Simulation summary

With r²SCAN, we obtain for hcp Ag (space group P6₃/mmc) a D(E) averaged from about 0.4 eV below to about 0.4 eV above E_F of 0.266 states/eV per atom.